Calculated properties

According to PBEsol on r²SCAN geometries, antimony incorporated on the aluminum sublattice (Sb_Al) in niobium trialuminide in I4/mmm (lowest of the nonequivalent sites, elemental-reference or zero-vacancy-energy bounds for the rich limits, equilibrium with other compounds disregarded) (remark: not checked against measurements) has a heat of solution of bulk antimony at the Nb-rich limit of 0.47 eV and a heat of solution of bulk antimony at the Al-rich limit of 1.04 eV.